TaVWN₃ (P6̄); revTPSS; DOS within ~0.4 eV of E_F 0.556 states/eV per atom
Mo3S4Se2, neutral S-on-Se antisite (site 2 of 2) in a sheet, 27-atom cell; HSE06@PBE (remark: doubtful); E_vac − E_VBM 5.78 eV
(001)-oriented pyrite-type PdF₂ surface, 7.9 Å film; DFT-PBEsol (remark: doubtful: the cells may differ in a second way, such as a distortion that only some of them made, so their differences needn't come from the stated change); E_vac − E_VBM 6.49 eV
(112̄0)-oriented In₂S₃ surface (R3̄), 12.9 Å film; hybrid DFT (HSE06); computed minimum direct band gap 2.053 eV; vs experimental value: bulk In2S3 (β, tetragonal, spinel type, I41/amd): smallest direct gap 2.03 eV
TaMoCN (P3m1), neutral N vacancy, 36-atom cell, from the pure elements; SevenNet-l3i5 (machine-learned potential); E_f 1.53 eV
TaMoS3Se (P3m1), Bi substituting for Ta, 1 in 4; r²SCAN+D3(BJ); DOS within ~0.4 eV of E_F 0.173 states/eV per atom
Li₂TaNbS₆ (R3), neutral Nb on the Li site (site 2 of 2), 30-atom cell; DFT-PBEsol; average displacement of first-nearest-neighbor atoms away from the defect site -0.077 Å; largest displacement of a host atom 0.382 Å
litharge (PbO), 2D sheet, 3 layers; r²SCAN+rVV10; computed energy band gap 1.96 eV; vs experimental value: bulk PbO (litharge (α, tetragonal), P4/nmm): band gap 1.9 eV